* In2AlGaNSb3 [Pmm2]: DFT-r2SCAN (remark: doubtful: the cell and its end members may not have kept one structure) alloy formation enthalpy from the Pmm2 parent compounds In2Al2NSb3 and In2Ga2NSb3 37.30 meV per atom